First-principles data

RPBE run on P substituting for Co at the Σ5 (310)[001] symmetric tilt grain boundary in fluorite CoSi2, solute coverage of one atom per 0.89 nm² (remark: not checked against measurements; the host has moments that may be an artifact; the fracture surfaces are metastable) finished: ΔW_sep per solute atom (Rice-Wang), as-cleaved solute site, negative for embrittlement = -1.49 eV
DFT (r2SCAN) run on amorphous oxide with a metal composition of In:Ga:Zn = 3:1:2, Zn atom (neighbours O at 1.93, 1.93, 2.05 and 2.15 Å; nearest metal In at 3.10 Å), quenched sample no. 3, free of defects (remark: not checked against measurements; a learned potential made the glass) finished: initial-state Zn 1s binding energy relative to the average for zinc in the defect-free film = 0.12 eV
DFT (r2SCAN) run on silicon-I, Ag–H complex (Ag_{Si}–H_{i}), total spin moment of 2 μB in the 0 charge state and 1 μB in the -1 charge state (remark: the spin is unsure; such barriers missed their lab check, and real ones can be far lower) finished: Marcus barrier height for electron trapping at the defect with charge 0 = 0.03 eV, Marcus-theory energy barrier to hole capture, initial charge -1 = 0.49 eV
r2SCAN+rVV10//rev-vdW-DF2 run on adlayer of NH on the Si-terminated (111) surface of NiSi2, simulation cell of 1.15 nm² in the surface plane (remark: not checked against measurements; the surface itself rearranges; at best metastable in rev-vdW-DF2) finished: E_f per adsorbate at 9.5 nm⁻² (average, referenced to NH3(g) and H2(g)) = 0.06 eV, E_f per adsorbate at 13.0 nm⁻² (average, referenced to NH3(g) and H2(g)) = 0.24 eV
vdW-DF2 run on Br2 adsorbed on bare NiSi(010), in the setting Pnma, whose b is the shortest axis, coverage 0.89 per nm², reacted: split into 2 × Br (on Si), 1 Br-Br bond opened (remark: the thin slab distorts; the surface is metastable, as it has a lower form) finished: shortest Br-Si bond length between adsorbate and surface = 2.34 angstrom
DFT (r2SCAN) run on interstitial C at the coincidence interface of B20 CoSi(001) with Ta-terminated WC-type TaN(0001), most stable interstitial site, 1.54 nm² per solute atom, 8:21 coincidence of surface unit cells, 0° in-plane rotation, strain in TaN of -0.5% and -1.5% (remark: not checked against measurements; an idealized interface, with no sites tried inside the TaN; the host has moments that may be an artifact; the interface was relaxed in a higher electronic state) finished: interstitial segregation energy with respect to bulk CoSi (negative if segregation is exothermic) = -3.79 eV
LAK + Landauer transport run on Ag at the Σ11 (113)[1-10] symmetric tilt grain boundary in fcc Cu, substituting for Cu, 4.72 solute atoms per nm² (remark: the same calculation in r2SCAN missed its lab check on pure metals' clean boundaries; may not be converged) finished: additional specific resistance due to the solute = 0.0215 fΩ m², RA = 0.0886 fΩ m², 1 − T̄ (T̄ = mean electron transmission probability) = 9.11 %, Landauer conductance divided by cross-sectional area = 1.029 ×10¹⁵ S/m²
BEEF-vdW on rev-vdW-DF2 geometries run on bare W(110), ordered monolayer of the phosphonic acid C11H25O4P (R-PO(OH)2 → RPO3H* + ½ H2, R = 11-hydroxyundecyl), 4.72 molecules per nm², 1 per cell (remark: this kind of calculation missed its lab check; such changes were mostly too negative) finished: ΔΦ = -3.10 eV
DFT (r2SCAN) run on alpha-quartz silicon dioxide [#154], As–F complex (AsSi–FO), charge 0, atom: F with 1 Si at 1.58 Å, part of the defect finished: net Bader charge on F in the ground state = -0.84 e
DFT (r2SCAN) run on Cl on O's site in amorphous In-Ga-Zn oxide (In:Ga:Zn = 1:3:2), at an O site originally bonded to Ga at 1.82 Å, Ga at 1.88 Å, Zn at 1.94 Å (remark: a learned potential made the glass; not checked against measurements; one site in one model) finished: O vacancy filling energy relative to ½Cl2 (q = 0 empty, q = +1 filled, EF at the CBM, negative if exothermic) = -1.85 eV, O vacancy filling energy relative to ½Cl2 (q = +2 empty, q = +1 filled, EF at the CBM, negative if exothermic) = -2.50 eV
rev-vdW-DF2//r2SCAN+rVV10 run on HBr adsorbed at the hydroxylated (111) facet of bixbyite-structured In2O3 bearing 3.4 bridging OH groups per nm², adsorbed without dissociation, 0.56/nm² (remark: not checked against measurements; at best metastable, as a reacted form is lower in r2SCAN+rVV10) finished: adsorption energy E_ads (negative = exothermic) = -0.32 eV
DFT (r2SCAN) run on regular Si-Si bond site with fluorine added near the interface between SiO2 and a (001)-oriented Si substrate (model 3), located in Si, interface 1 at a distance of 1.6 Å (remark: one site in one model; one charge is only metastable; the passivant doesn't stay bonded at the defect; the defect moves or rebonds away from this site; the same calculation in HSE06 missed its lab check) finished: ε(+1/0) − E_VBM, Si = -0.07 eV, ε(0/-1) − E_VBM, Si = 0.81 eV
ωB97M-V//ωB97X-D3(BJ) run on gas-phase dissociation NMe2Pr → CH2NMe2 + C2H5, parent molecule: N,N-dimethylpropylamine (remark: not checked against measurements) finished: ΔE_diss(0 K) = 3.34 eV
r2SCAN+rVV10 run on Rh/1T-HfS2 monolayer with one upper-face S monovacancy (one Rh atom, no substrate), binding site reached from above the sheet finished: net atomic charge of Rh from Bader analysis = -0.68 e, Hirshfeld moment on Rh = 0.24 μB, total magnetic moment = 1 μB, minimum Rh–Hf distance = 2.57 angstrom
PBE0-D3(BJ)/SMD//B3LYP-D4 run on Si–N bond cleavage by F⁻ in the silicon nitride cluster model SiF3-NHSiH3 in aqueous solution, no further explicit waters, etchant at 1 mol/L, associative path (remark: this method missed its lab check; the change with temperature is unreliable; rough, as its top isn't a saddle; with so few waters the separated reactants lie too high, so the etchant seems too reactive; ωB97M-V's Si-N barriers are far below those from measured etch rates) finished: decadic logarithm of the Eyring–Polanyi rate per bond in s⁻¹ at 80 °C with etchant at 1 mol dm⁻³ = -19.4
PBE0-D3(BJ)//ωB97X-D3(BJ) run on gas-phase ion-pair formation e⁻ + SbEt2 → SbEt⁻ + C2H5⁺ + e⁻ (remark: not checked against measurements) finished: thermochemical threshold at 0 K = 9.23 eV
PBE0-D3(BJ) on r2SCAN+rVV10 geometries run on a-ZrO2, one N2 molecule (remark: not checked against measurements; a learned potential made the glass; for the intact gas, which may also react with the glass; in some cells one of the path's saddles is unconfirmed, so the barrier may be too low, or a lower path may be missing) finished: median percolation barrier for permeation through 5 glass cells, each measured from the free gas = 5.17 eV, median diffusion barrier over 5 cells (highest point on the lowest-barrier path through the glass, relative to the lowest-energy site) = 3.62 eV
DFT (r2SCAN) run on amorphous InGaZnO4, Ga atom (bonded to 4 O; 3.46 Å from the defect) at an O vacancy (charge +2; the missing O was bonded to 1 Ga and 2 Zn; nearest metals Zn at 2.2 Å, Ga at 2.5 Å, Zn at 2.8 Å, Ga at 3.1 Å and Ga at 3.5 Å) (remark: not checked against measurements; a learned potential made the glass; without the cell's charged background, about 0.2 eV higher per unit of positive charge; with the core hole its sign may differ) finished: initial-state Ga 1s binding energy relative to the average for gallium in the defect-free film = -0.09 eV, initial-state ΔBE(Ga 1s) vs. the same atom without the defect = 0.11 eV
CCSD(T)//ωB97X-D3(BJ) run on the gas-phase dissociative electron attachment e⁻ + FeF(CO)2 → Fe(CO)2⁻ + F (remark: not checked against measurements; a ground state's spin is unsure; spin-contaminated) finished: thermochemical threshold at 0 K = 4.06 eV
LAK + Boltzmann transport with a constant mean free path run on InMgLi2 [#225], r2SCAN lattice parameters and atomic positions (remark: the same calculation in r2SCAN missed its lab check) finished: initial slope dρ_H/dB of the ordinary Hall resistivity at 295 K (negative if electron-like) = 1.18 ×10⁻¹⁰ m³/C
DFT (r2SCAN) run on amorphous oxide with a metal composition of In:Ga:Zn = 5:1:6, In atom (bonded to 5 O; 2.59 Å from the defect) at an O vacancy holding two H (charge +2; as one H on metal and a hydroxyl; the missing O was bonded to 3 In; nearest metals In at 2.0 Å, In at 2.3 Å, In at 2.6 Å, In at 2.9 Å and In at 3.3 Å) (remark: not checked against measurements; a learned potential made the glass; without the cell's charged background, about 0.2 eV higher per unit of positive charge; with the core hole its sign may differ) finished: initial-state In 1s binding energy relative to the average for indium in the defect-free film = 0.20 eV, initial-state ΔBE(In 1s) vs. the same atom without the defect = 0.23 eV
harmonic transition-state theory on rev-vdW-DF2 run on elementary step Mo(HF)(NH)* → Mo(NH)* + HF* on the Mo/N termination of β-Mo2N(001) (remark: this method missed its lab check on barriers) finished: lg(k_fwd/s⁻¹) at 200 °C = 8.7, lg(k_fwd/s⁻¹) at 300 °C = 9.5, lg(k_fwd/s⁻¹) at 400 °C = 10.0
HSE06 ΔSCF on r2SCAN+rVV10 geometries run on amorphous Al2O3 with 7.2 OH per nm², C atom (in C12H33HfN4; bonded to 3 H and N; one of 4 alike) of reacted Hf(NEtMe)4 (turned into C12H33HfN4 (with H from the slab, on O)), coverage 0.45 per nm² (remark: its lab check passed, but had no case like this; one small patch, and a learned potential made the glass; the surface is metastable, as it has a lower form; other products may be lower) finished: C 1s core-electron binding energy (CEBE) from the adsorbate-free substrate's vacuum level on a scale anchored to one measured line = 290.66 eV
ωB97M-V/SMD//B3LYP-D4 with 12 explicit outer waters and a learned potential's vibrations run on aqueous conversion of [Cu(C3H6NO3)(H2O)2] (T-shaped, singlet, ligand bound by 1 amine N, protonated at alcohol O) to [Cu(C3H6NO3)(H2O)2] (trigonal planar, singlet, ligand bound by 1 amine N, protonated at alcohol O), ligand, in any protonation state: L-serinate (remark: not checked against measurements; unsure by about 10 kJ/mol) finished: standard Gibbs free energy change at 25 °C = 16.0 kJ/mol